* YPt2Ge [Pnma], (110) surface, 7.6 Å film: MS-PBEl density of states within about 0.2 eV of the Fermi level 0.457 states/eV per atom
* cubic W7Mo [Im-3m], neutral point defect W_Mo, 32 atoms per supercell: r²SCAN density of states within about 0.4 eV of the Fermi level 0.432 states/eV per atom
* triclinic MnIr2Ni6 (1 0 0) surface [P-1], 8.6 Å thick film: HSE (remark: not the ground state) work function 4.59 eV
* monoclinic Sr3CaAl8 [Cm], neutral point defect V_Al (site 1 of 4), supercell size: 36 atoms, reference: pure elements: rev-vdW-DF2 (remark: doubtful: it includes the strain energy of another functional's geometry) formation energy 1.39 eV
* Sc4PdZnAl2 [R-3m], neutral Al vacancy, 32-atom cell: HSE density of states within about 0.4 eV of the Fermi level 0.461 states/eV per atom
* tetragonal TaNbCrFe (1 1 0) surface [P4mm], 8.6 Å thick film: HSE density of states within about 0.2 eV of the Fermi level 0.592 states/eV per atom, spin polarisation near the Fermi level 4.84 %, largest spin moment on one atom 3.152 μB
* rhombohedral RbLaSe2 (11-20) surface [R-3m], 13.2 Å thick film: optB88-vdW electron affinity 2.19 eV
* rhombohedral TaRuCuPt3 [R3m]: GGA-PBEsol volume 15.0 Å³ per atom
* tetragonal IrCo5Ni (1 0 0) surface [I4mm], 6.3 Å thick film: r²SCAN net magnetic moment 1.57 μB per atom
* Zr6CO [R32], neutral Zr vacancy (next to 2 O), 32-atom cell, from the pure elements: optB88-vdW (remark: doubtful: it includes the strain energy of another functional's geometry) formation energy 2.72 eV
* Ga5AlPSb5 [P1], neutral P-on-Ga antisite (site 4 of 5), 24-atom cell, from the pure elements: GGA-PBEsol (remark: doubtful) formation energy 1.56 eV
* orthorhombic Ca2In3 [Fdd2], point defect Pb_In (site 1 of 2), 1-in-18 replacement: r²SCAN lattice constant a 10.98 Å, lattice constant b 16.09 Å, lattice constant c 6.425 Å, mean distance from the doped site to its 10 nearest neighbours 3.348 Å, change in volume per atom 0.236 %